Computed values

Calculations on the antipolar Pbca phase of HfO₂ with La substituted on 12.5% of the cation sites and 3.12% of the O sites vacant for charge compensation (stress-free, one quasi-random Hf28La4O62 cell) with DFT (r2SCAN) (remark: not checked against measurements) yield a shortest lattice parameter of the pseudocubic cell of 5.072 Å, an intermediate pseudocubic lattice parameter of 5.158 Å and a longest pseudocubic lattice parameter of 5.289 Å.

With r2SCAN+rVV10, we obtain for single sodium adatom on suspended monolayer HfS₂ (1T polytype) without defects (where it lands) an electrons lost by Na according to Bader charge analysis of 0.91 e and a shortest sodium–sulfur distance of 2.74 Å.

With transition-state theory on ωB97M-V//r2SCAN+rVV10, we obtain for the reaction O-H* + HfCl4 → O-HfCl3* + HCl at a full inhibitor layer of acetylacetone (enol) (bound by Hacac + OH* → C5H7O2* + H2O; 2.0 per nm²) on amorphous TiO₂ with 4.1 OH per 100 Å² of surface (1.46 nm² cell, gas at 10 Pa) (remark: not checked against measurements; one patch of a glass that a learned potential made; with estimated vibrations) a log10 of the site-normalised net rate (s⁻¹) at 150 °C, parallel reactions not considered of 2.8, a log10 of the site-normalised net rate (s⁻¹) at 250 °C, parallel reactions not considered of 4.0 and a log10 of the site-normalised net rate (s⁻¹) at 350 °C, parallel reactions not considered of 4.1.

With ωB97X-D3(BJ), we obtain for the gas-phase ligand exchange MoBr4 + Si2H6 → MoHBr3 + SiH3SiH2Br a reacting Mo-Br bond length in reactant 1 of 2.36 Å, a Mayer bond order of the reacting Mo-Br bond in the first reactant of 1.17, a Hirshfeld atomic charge on molybdenum in reactant 1 of 0.49 e, a bond distance d(Si–H) (reactant 2, reacting bond) of 1.49 Å, a Mayer bond order (MBO) of the reactive Si–H bond in the second reactant of 0.95 and a Si Hirshfeld charge (reaction site, second reactant) of 0.2 e.

With one-shot HSE06 on r2SCAN+rVV10 orbitals and geometries, we obtain for a slab model of the monoclinic ZrO₂ (1̄11) surface (P21/c, free-standing, 3 cation layers) (with 4 H2O taken up on each face per 44 Å² cell) (remark: not checked against measurements; some molecules are loosely bound and turn easily; sensitive to the arrangement of H; the k-mesh can miss a band edge) an ionisation energy on the higher-vacuum-level side of 7.35 eV, an E_vac − E_VBM at the surface with the lower E_vac of 6.43 eV, an EA (higher-vacuum-level surface) of 1.78 eV, an E_vac − E_CBM on the side where the vacuum level is lower of 0.87 eV and a calculated VBM–CBM gap (counting any surface states) of 5.57 eV.

Calculations on an F atom (in CHF2; bonded to C; one of 2 alike) of reacted CF2 (turned into CHF2 (with H from the slab, on C)) on amorphous SiO₂ bearing 4.1 silicon-bound CH₃ groups per square nanometer (coverage 0.69 per nm²) with r2SCAN ΔSCF on r2SCAN+rVV10 geometries (remark: its lab check passed, but had no case like this; one small patch, and a learned potential made the glass; other products may be lower) yield a F 1s binding energy (referenced to the vacuum level of the adsorbate-free surface, calibrated to one measured line) of 691.88 eV.

Calculations on the second transition state in the aqueous cleavage of the Si-N bond of Si(OPO(OH)2)(OH)2-NHSiH3 (a cluster model of nitride in phosphoric acid) by HF (3 further explicit waters, etchant at 1 mol/L, associative path; at this point: Si-N breaks) with B3LYP-D4/C-PCM yield an interatomic distance r(Si-N) for the bond to the departing group of 2.671 Å and a modulus of the imaginary frequency ω_i of 62 cm⁻¹.

Calculations on the SiCl₃ + NSi₂H₆ dissociation channel of the isolated SiCl₃(NSi₂H₆) molecule with PBE0-D3(BJ)//ωB97X-D3(BJ) (remark: not checked against measurements) yield a BDE at 0 K of 4.75 eV.

Calculations on gaseous HfCp2(OH) (name: bis(cyclopentadienyl)(hydroxo)hafnium) with B2GP-PLYP-D3(BJ)//ωB97X-D3(BJ) (remark: not checked against measurements; more diffuse functions might bind the anion more; the ion is at best metastable) yield an EA_ad of 0.08 eV and a vertical detachment energy of the anion of 0.19 eV.

Calculations on the gas-phase reaction SiCl3I → SiCl3 + I with a collision-limit estimate on PBE0-D3(BJ) (remark: not checked against measurements) yield a log₁₀ of the upper-bound high-pressure-limit rate coefficient in s⁻¹ at 200 °C of -15.4, a log₁₀ of the upper-bound high-pressure-limit rate coefficient in s⁻¹ at 300 °C of -9.8 and a log₁₀ of the upper-bound high-pressure-limit rate coefficient in s⁻¹ at 400 °C of -5.8.

Calculations on an O atom (neighbours Ga at 1.81 Å (which has 3 O), Zn at 1.97 Å (4 O), Zn at 1.99 Å (4 O); 2.62 Å from the defect) at an O vacancy (charge +1; the missing O was bonded to 2 Ga and 1 Zn; nearest metals Ga at 1.8 Å, Ga at 1.8 Å, Zn at 2.2 Å, Ga at 3.2 Å and In at 3.4 Å) in InGaZnO₄ (amorphous, low density, 5.24 g/cm³) with DFT (r2SCAN) (remark: a learned potential made the glass; this form is never the stable one in HSE06) yield a s-projected atomic spin population (PAW sphere) of 0.007 electrons and a p-electron spin moment of the atom within its PAW sphere of 0.064 electrons.

Calculations on an isolated Ta adatom on Cu(111) with transition-state theory on PBEsol with r2SCAN+rVV10's prefactor (remark: the same calculation in r2SCAN+rVV10 missed its lab check on barriers; only a scale, as the barrier is under 3 kT) yield a jump rate per path along the easiest diffusion direction at 25 °C of 2.4e+11 s⁻¹, a jump rate per path along the easiest diffusion direction at 100 °C of 3.6e+11 s⁻¹, a jump rate per path along the easiest diffusion direction at 250 °C of 5.6e+11 s⁻¹ and a jump rate per path along the easiest diffusion direction at 400 °C of 7.1e+11 s⁻¹.

Calculations on gaseous TaCl4(dmp) (name: tetrachloro(3-dimethylaminopropyl)tantalum) with PBE0-D3(BJ)//ωB97X-D3(BJ) (remark: not checked against measurements) yield a first vertical ionization energy of 9.14 eV, a vertical electron affinity (VEA) of 1.57 eV, an EA_ad of 1.84 eV and a vertical detachment energy of the anion of 2.10 eV.

With DD-PBE0 on HSE06 geometries, we obtain for C replacing N in sinoite (Si₂N₂O) (charge 0, spin 1/2, about C1 symmetry, nucleus: Si with 1 O at 1.62 Å, 2 N at 1.72 to 1.73 Å and 1 C at 1.81 Å, 1.81 Å from the atom with the most spin) a spin density integrated over the atom's Voronoi cell of 0.014 electrons.

With PBEsol + Boltzmann transport with a constant relaxation time, we obtain for TaPtTe₅ [Cmcm, No. 63] (r2SCAN structure, axes a < b < c) (remark: the same calculation in r2SCAN missed its lab check on Hall coefficients for a constant mean free path; without dispersion, so weakly bound layers or chains may lie too far apart; so anisotropic that a polycrystal's value can lie far from the mean) a weak-field ordinary Hall coefficient at 295 K with the magnetic field along the a axis of 0.865 ×10⁻¹⁰ m³/C, a weak-field ordinary Hall coefficient at 295 K with the magnetic field along the b axis of 5.81 ×10⁻¹⁰ m³/C, an ordinary Hall resistivity per unit field ρ_H/B at 295 K for weak B along c (negative for electron-like conduction) of 2.44 ×10⁻¹⁰ m³/C and a directional mean of the ordinary Hall coefficient for ω_cτ ≪ 1 at 295 K (R_H < 0 for electrons) of 3.04 ×10⁻¹⁰ m³/C.

Calculations on the reaction SiH4(g) + NH2* → NH(SiH3)* + H2(g) (exchange with a surface group; the molecule's Si atom gives one of its own H atoms to the leaving group, and takes the surface's) at a surface Al atom on H-terminated AlN(0001) apart from the reaction site (H on three top atoms in four, a neighbouring Al bears H, 1.00 nm² cell) with RPBE//r2SCAN+rVV10 (remark: not checked against measurements; the surface rearranged as it relaxed) yield a ΔE_rxn from the separated reactants to the separated products of 0.04 eV.

Calculations on an adsorbed N atom on the Rh(111) surface (1.8 N atoms/nm², most stable site) with BEEF-vdW on rescaled rev-vdW-DF2 geometries (remark: the same calculation in rev-vdW-DF2 missed its lab check on pure metals) yield a N adsorbate formation energy relative to NH₃(g) less 3/2 H₂(g) (negative means exothermic) of 0.55 eV.

Calculations on an O atom (bonded to 1 Ga and 2 Zn; 3.18 Å from the defect) at interstitial H (charge -1; as H on metal; nearest metals Zn at 1.6 Å, Zn at 1.6 Å, Zn at 2.6 Å, Zn at 2.8 Å and Zn at 3.5 Å) in amorphous Ga-Zn-O with Ga:Zn = 1:2 with DFT (r2SCAN) (remark: such values missed their lab check; a learned potential made the glass; usually not the lowest form at this charge; includes a lasting rearrangement of the glass; the sign means little, as η is near 1) yield an oxygen-17 quadrupolar coupling C_Q of 5.23 MHz and an asymmetry parameter η of the electric field gradient tensor of 0.98.

With rev-vdW-DF2, we obtain for the decomposition of adsorbed Al(CH₃CH(CH₂)CH₃)(Me-amd) to adsorbed Al(Me-amd) and adsorbed CH₃CH(CH₂)CH₃ on the Al/Ir-terminated (110) surface of IrAl (Me-amd: N,N'-dimethylacetamidinate) (remark: this method missed its lab check) a reaction barrier measured from the adsorbed reactant of 0.95 eV.

Calculations on the surface reaction SiH₂Cl₂* → SiH₂Cl* + Cl* on the Si-terminated PtSi(011) surface (axes b < a < c) with rev-vdW-DF2 (remark: this method missed its lab check) yield a reaction barrier measured from the adsorbed reactant of 0.43 eV and a transition-state energy referenced to the vapor-phase reactant of 0.07 eV.

With DD-PBE0, we obtain for N_O in amorphous Ga-Zn oxide (Ga:Zn = 2:1) (at an O site originally bonded to Ga at 1.86 Å, Ga at 1.92 Å, Ga at 2.02 Å) (remark: a learned potential made the glass; not checked against measurements, and a related check on crystals missed; a single hole may be bound too weakly; one site in one model; includes a lasting rearrangement of the glass) a (+1/0) thermodynamic transition level below the conduction band edge of 2.19 eV and a (+1/0) thermodynamic transition level above the valence band edge of 1.89 eV.

With PBE0-D3(BJ), we obtain for the gas-phase reaction HfCl3(SH) → HfCl3 + SH a length of the Hf-S bond to the dissociating ligand before dissociation of 2.399 Å, a total Wiberg-Mayer bond order to the dissociating ligand of 1.12, a relaxed force constant of the dissociating bond of 216 N/m, a Bader charge of the leaving ligand in the reactant of -0.52 e and a D_e (frozen fragment geometries) of 414 kJ mol⁻¹.

With r2SCAN + dilute-defect thermodynamics, we obtain for a vacant W site in W₅Si₃ [I4/mcm, No. 140] (site of multiplicity 16 and symmetry m..) (remark: this method missed its lab check on diffusion in compounds) an Arrhenius formation energy at 300 °C at exact stoichiometry of 1.30 eV, an apparent activation energy of defect formation at 300 °C for a 0.2 at.% Si excess of 0.80 eV and an apparent activation energy of defect formation at 300 °C for a 0.2 at.% W excess of 1.48 eV.

With DFT (r2SCAN), we obtain for an interstitial O2 molecule in amorphous In-Ga-Zn oxide (In:Ga:Zn = 4:2:3) (charge -2, as a peroxide ion, with O bonded to Ga at 2.12 Å, In at 2.23 Å, and O bonded to In at 2.13 Å, In at 2.22 Å) (remark: a learned potential made the glass) an interatomic distance in the O–O bond of 1.488 Å, a highest harmonic vibrational frequency of the defect atoms (host fixed) of 852 cm⁻¹ and a mean Bader charge on those oxygen atoms of -0.72 e.